First-principles data

tetragonal BaCaAgAu<sub>2</sub> in I-4m2 by PET-OMAD-S (machine-learned potential) → shear modulus (Hill average) 17.31 GPa, Young's modulus (Hill average) 46.53 GPa, elastic constant C11 61.31 GPa, elastic constant C12 44.81 GPa, elastic constant C13 38.71 GPa, elastic constant C33 82.97 GPa
rhombohedral Zr<sub>3</sub>S<sub>2</sub>Se<sub>4</sub> in R3, P = 0.5 GPa by GFN1-xTB (tight binding) (remark: doubtful: it relaxed to a cell whose proportions differ from the given one's by over 8%) → lowest optical phonon at the zone centre (negative if imaginary) 49.66 cm⁻¹
β-InSe, -1% uniaxial deformation along [1-100] by rVV10 → energy relative to the unstrained cell 0.433 meV/atom, uniaxial stress, positive in tension -0.443 GPa
Sn3Si2 in Imm2 by r2SCAN (remark: without LO-TO splitting) → highest zone-center phonon frequency 384 cm⁻¹
monoclinic Ti<sub>4</sub>CN<sub>2</sub>O in P2/m by revTPSS → density of states within about 0.2 eV of the Fermi level 0.371 states/eV per atom
tetragonal SrRh<sub>2</sub>B<sub>2</sub>N in I4/mmm by MS2 → volume 12.5 Å³ per atom
MnS2 in R-3m, +3.6% biaxial strain in the (0001) plane, other dimensions held by rVV10 → net magnetic moment 1.00 μB per atom
hexagonal Sr<sub>2</sub>NiAl<sub>2</sub>Ga in P-6m2 by r2SCAN → formation energy -0.29 eV per atom